| Compound | Space group | Case | Method | Remark | Result |
|---|---|---|---|---|---|
| La2O3 | P-3m1 | A-type structure, in tension along [2-1-10], other stresses relaxed | r2SCAN meta-GGA | not checked against measurements; approximate; only a few wavevectors were tested | ideal strength (true stress, limited by phonon instability) 4.96 GPa; tensile ε_eng at instability onset 6.0 % |
| Ru | #194 | pure shear stress on the (11-22) plane in the [-1-123] direction | r2SCAN meta-GGA | not checked against measurements; approximate; only a few wavevectors were tested | ideal strength (true stress, limited by phonon instability) 16.2 GPa; critical engineering shear strain γc for the first lattice instability 7.6 % |